Computed values

SG4 predicts that HfTa2Nb2C5 [C2/m] has a DOS near E$_{F}$ (about ±0.4 eV) of 0.317 states/eV per atom. HSE06 gives iridium at the rhodium position (Ir$_\text{Rh}$) in TaRhCu$_{4}$ [F$\bar{4}$3m] (on 1 of 4 sublattice sites) a DOS near E$_{F}$ (about ±0.4 eV) of 0.199 states/eV per atom. SCAN+rVV10 predicts that nickel at the palladium position (Ni$_\text{Pd}$) in MgPt$_{5}$Pd$_{2}$ [C2/m] (on 1 of 8 sublattice sites) has a DOS near E$_{F}$ (about ±0.4 eV) of 0.903 states/eV per atom. r²SCAN+SOC predicts that silicon at the vanadium position (Si$_\text{V}$) in V$_{2}$AlC MAX phase [P6$_{3}$/mmc] (on 1 of 16 sublattice sites) has a DOS near E$_{F}$ (about ±0.4 eV) of 0.522 states/eV per atom. mBEEF predicts that WTiSiGe3 [C2] has a DOS near E$_{F}$ (about ±0.4 eV) of 0.380 states/eV per atom. r²SCAN+SOC predicts that Pd2InSb [P-6m2] has a DOS near E$_{F}$ (about ±0.4 eV) of 0.465 states/eV per atom. HISS predicts that antimony at the phosphorus position (Sb$_\text{P}$) (4-fold site) in MoP$_{2}$ [Cmc2$_{1}$] (on 1 of 24 sublattice sites) has a DOS near E$_{F}$ (about ±0.4 eV) of 0.108 states/eV per atom. r2SCAN gives gold at the palladium position (Au$_\text{Pd}$) in V$_{6}$PdSb [Pm$\bar{3}$] (on 1 of 4 sublattice sites) a DOS near E$_{F}$ (about ±0.4 eV) of 1.031 states/eV per atom, a spin polarization near the Fermi level of -4.69 %, a total magnetization of the cell of 12.7 Bohr magnetons and a largest atomic spin magnetic moment of 0.468 Bohr magnetons. AM05 gives Pb substituting for Sn in Nb6FeSn2 [P31m] (1 in 6) a DOS near E$_{F}$ (about ±0.4 eV) of 0.818 states/eV per atom. PBEsol predicts that a neutral barium vacancy (V$_\text{Ba}$) in Ba$_{2}$IrAgN [P4/mmm] (30-atom supercell) has a DOS near E$_{F}$ (about ±0.4 eV) of 0.380 states/eV per atom. r²SCAN+SOC predicts that a neutral magnesium vacancy (V$_\text{Mg}$) in SrMg$_{2}$Sn$_{4}$ [P$\bar{1}$] (28-atom supercell) has a DOS near E$_{F}$ (about ±0.4 eV) of 0.339 states/eV per atom. LDA predicts that N substituting for S (site 1 of 2) in Y4CS3 [I4/mmm] (1 in 12) has a DOS near E$_{F}$ (about ±0.4 eV) of 0.272 states/eV per atom.